Simulation summary

r2SCAN+rVV10 run on Y5Zn2Bi (I4/mcm) finished: crystallographic density D_x = 6.15 g/cm³, ΔE vs. competing phases = -11 meV per atom, crystal binding energy relative to isolated atoms = 3.97 eV/atom, electronic DOS g(E_F) = 0.65 per eV per atom
r2SCAN+rVV10 run on ilmenite-type MgSnO3 (R-3) finished: crystallographic density D_x = 5.67 g/cm³, ΔE vs. competing phases = 5 meV per atom, crystal binding energy relative to isolated atoms = 5.14 eV/atom
DFT (r2SCAN) run on tetragonal K3ZnH5 (I4/mcm) finished: crystallographic density D_x = 2.01 g/cm³, ΔE vs. competing phases = -1 meV per atom, crystal binding energy relative to isolated atoms = 2.06 eV/atom
r2SCAN+rVV10 run on 3R-CuGaO2 finished: crystallographic density D_x = 6.33 g/cm³, ΔE vs. competing phases = -12 meV per atom, crystal binding energy relative to isolated atoms = 4.74 eV/atom; vs observed: density = 6.034 g/cm³ (X-ray)
r2SCAN+rVV10 run on Cd5Se4S (Cmc21) finished: crystallographic density D_x = 5.46 g/cm³, ΔE vs. competing phases = 2 meV per atom, crystal binding energy relative to isolated atoms = 2.79 eV/atom
r2SCAN+U run on orthorhombic ScGa(PO4)2 (Pmc21) finished: crystallographic density D_x = 3.62 g/cm³, ΔE vs. competing phases = 67 meV per atom
DFT (r2SCAN) run on tetragonal LaPdIn5 (P4/mmm) finished: crystallographic density D_x = 7.87 g/cm³, ΔE vs. competing phases = -5 meV per atom, crystal binding energy relative to isolated atoms = 3.43 eV/atom, electronic DOS g(E_F) = 0.41 per eV per atom
DFT (r2SCAN) run on hexagonal TmMgIn (P-62m) finished: crystallographic density D_x = 6.96 g/cm³, ΔE vs. competing phases = -80 meV per atom, electronic DOS g(E_F) = 0.13 per eV per atom
r2SCAN+rVV10 run on monoclinic CaGeSe2 (P21/c) finished: crystallographic density D_x = 4.43 g/cm³, ΔE vs. competing phases = 33 meV per atom, crystal binding energy relative to isolated atoms = 4.18 eV/atom
r2SCAN+rVV10 run on orthorhombic Nb4O5 (Cmmm) finished: crystallographic density D_x = 6.81 g/cm³, ΔE vs. competing phases = 26 meV per atom, crystal binding energy relative to isolated atoms = 7.03 eV/atom, electronic DOS g(E_F) = 0.24 per eV per atom
DFT (r2SCAN) run on Ti2PdN (P63/mmc) finished: crystallographic density D_x = 7.08 g/cm³, ΔE vs. competing phases = 52 meV per atom, crystal binding energy relative to isolated atoms = 5.80 eV/atom, electronic DOS g(E_F) = 0.78 per eV per atom
DFT (r2SCAN) run on VCo4Be3 (P4/mmm) finished: crystallographic density D_x = 7.04 g/cm³, ΔE vs. competing phases = -20 meV per atom, crystal binding energy relative to isolated atoms = 4.63 eV/atom, electronic DOS g(E_F) = 0.27 per eV per atom